DFT results

glassy InGaZnO₄, H atom (of a hydroxyl; nearest O at 0.979 and 2.07 Å; its O has Ga at 1.92 Å (which has 5 O), Ga at 2.06 Å (5 O)) at interstitial H (charge -1; as a hydroxyl; nearest metals Ga at 2.4 Å, Ga at 2.6 Å, Zn at 2.9 Å, In at 2.9 Å and Zn at 3.0 Å) by HSE06 on r2SCAN geometries (remark: such values missed their lab check, which had only other elements; a learned potential made the glass; it may ionize in a larger cell; metals trap two of the electrons, and in HSE06 such forms are almost never as stable as charge +1; includes a lasting rearrangement of the glass) -> C_Q(²H) 0.254 MHz, asymmetry parameter of the nuclear quadrupole interaction 0.09
amorphous In-Ga-Zn-O (In:Ga:Zn = 3:1:2), H atom (of a hydroxyl; nearest O at 0.977 and 2.32 Å; its O has In at 2.29 Å (which has 6 O), In at 2.32 Å (5 O), In at 2.37 Å (4 O)) at interstitial H (charge -1; as a hydroxyl; nearest metals In at 2.7 Å, In at 2.8 Å, In at 2.8 Å, Ga at 2.9 Å and Zn at 3.3 Å) by HSE06 on r2SCAN geometries (remark: such values missed their lab check, which had only other elements; a learned potential made the glass; it may ionize in a larger cell; metals trap two of the electrons, and in HSE06 such forms are almost never as stable as charge +1) -> C_Q(²H) 0.272 MHz, asymmetry parameter of the nuclear quadrupole interaction 0.01
amorphous In-Ga oxide (In:Ga = 3:1), H atom (neighbours In at 1.78 Å (which has 5 O), In at 2.36 Å (5 O); nearest O at 2.54 and 2.67 Å) at an O vacancy holding one H (charge -1; as H on metal; the missing O was bonded to 3 In and 1 Ga; nearest metals Ga at 1.3 Å, In at 1.7 Å, In at 2.6 Å, In at 2.6 Å and In at 3.7 Å) by LAK on r2SCAN geometries (remark: such values missed their lab check, which had only other elements; a learned potential made the glass; metals trap two of the electrons, and in HSE06 such forms are almost never as stable as charge +1) -> C_Q(²H) 0.058 MHz, asymmetry parameter of the nuclear quadrupole interaction 0.09
amorphous In-Ga-Zn oxide (In:Ga:Zn = 2:1:1), H atom (neighbours Ga at 1.57 Å (which has 3 O), In at 2.00 Å (4 O); nearest O at 2.44 and 2.45 Å) at an O vacancy holding two H (charge 0; as two H on metals; the missing O was bonded to 1 In, 1 Ga and 2 Zn; nearest metals In at 1.9 Å, Ga at 2.0 Å, Zn at 2.1 Å, Zn at 2.2 Å and Zn at 3.6 Å) by HSE06 on r2SCAN geometries (remark: such values missed their lab check, which had only other elements; a learned potential made the glass) -> C_Q(²H) 0.081 MHz, asymmetry parameter of the nuclear quadrupole interaction 0.32
amorphous In-Ga-Zn-O (In:Ga:Zn = 1:3:2), H atom (of a hydroxyl; nearest O at 0.981 and 1.69 Å; its O has Zn at 1.91 Å (which has 5 O), In at 2.10 Å (5 O)) at interstitial H (charge -1; as a hydroxyl; nearest metals Zn at 2.4 Å, In at 2.7 Å, Ga at 2.7 Å, Zn at 2.7 Å and In at 2.8 Å) by HSE06 on r2SCAN geometries (remark: such values missed their lab check, which had only other elements; a learned potential made the glass; metals trap two of the electrons, and in HSE06 such forms are almost never as stable as charge +1; includes a lasting rearrangement of the glass) -> C_Q(²H) 0.236 MHz, asymmetry parameter of the nuclear quadrupole interaction 0.07
amorphous In-Ga mixed oxide with a molar In-to-Ga ratio of 1:1, H atom (of a hydroxyl; nearest O at 1.038 and 1.46 Å; its O has Ga at 1.86 Å (which has 4 O), In at 2.14 Å (5 O)) at interstitial H (charge +1; as a hydroxyl; nearest metals Ga at 2.4 Å, In at 2.7 Å, Ga at 2.8 Å, In at 2.9 Å and In at 3.1 Å) by HSE06 on r2SCAN geometries (remark: such values missed their lab check, which had only other elements; a learned potential made the glass; includes a lasting rearrangement of the glass) -> C_Q(²H) 0.122 MHz, asymmetry parameter of the nuclear quadrupole interaction 0.15
amorphous In-Ga-Zn oxide (In:Ga:Zn = 5:1:3), H atom (of a hydroxyl; nearest O at 1.010 and 1.67 Å; its O has Ga at 1.89 Å (which has 4 O), In at 2.16 Å (6 O)) at interstitial H (charge -1; as a hydroxyl; nearest metals Ga at 2.4 Å, Ga at 2.5 Å, In at 2.6 Å, Zn at 3.0 Å and In at 3.1 Å) by HSE06 on r2SCAN geometries (remark: such values missed their lab check, which had only other elements; a learned potential made the glass; it may ionize in a larger cell; metals trap two of the electrons, and in HSE06 such forms are almost never as stable as charge +1; includes a lasting rearrangement of the glass) -> C_Q(²H) 0.171 MHz, asymmetry parameter of the nuclear quadrupole interaction 0.14
amorphous In-Zn oxide (In:Zn = 1:3), H atom (of a hydroxyl; nearest O at 0.974 and 2.10 Å; its O has Zn at 2.16 Å (which has 4 O), In at 2.25 Å (5 O), Zn at 2.26 Å (5 O)) at interstitial H (charge +1; as a hydroxyl; nearest metals Zn at 2.2 Å, Zn at 2.3 Å, In at 2.7 Å, In at 2.8 Å and Zn at 2.9 Å) by HSE06 on r2SCAN geometries (remark: such values missed their lab check, which had only other elements; a learned potential made the glass) -> C_Q(²H) 0.274 MHz, asymmetry parameter of the nuclear quadrupole interaction 0.06
amorphous In-Ga-Zn-O (In:Ga:Zn = 1:2:1), H atom (neighbours Ga at 1.55 Å (which has 3 O); nearest O at 2.70 and 2.71 Å) at an O vacancy holding one H (charge -1; as H on metal; the missing O was bonded to 3 In and 1 Ga; nearest metals Ga at 2.3 Å, In at 2.3 Å, In at 2.4 Å, In at 2.5 Å and Zn at 3.1 Å) by LAK on r2SCAN geometries (remark: such values missed their lab check, which had only other elements; a learned potential made the glass; it may ionize in a larger cell; metals trap two of the electrons, and in HSE06 such forms are almost never as stable as charge +1; includes a lasting rearrangement of the glass) -> C_Q(²H) 0.085 MHz, asymmetry parameter of the nuclear quadrupole interaction 0.06
amorphous In-Ga-Zn-O (In:Ga:Zn = 2:1:2), H atom (neighbours In at 1.70 Å (which has 4 O), In at 2.11 Å (5 O); nearest O at 2.26 and 2.40 Å) at an O vacancy holding one H (charge -1; as H on metal; the missing O was bonded to 3 In and 1 Ga; nearest metals Ga at 1.6 Å, In at 2.2 Å, In at 2.4 Å, In at 2.5 Å and Ga at 3.4 Å) by DFT (r2SCAN) (remark: such values missed their lab check, which had only other elements; a learned potential made the glass; it may ionize in a larger cell; metals trap two of the electrons, and in HSE06 such forms are almost never as stable as charge +1; includes a lasting rearrangement of the glass) -> C_Q(²H) 0.071 MHz, asymmetry parameter of the nuclear quadrupole interaction 0.14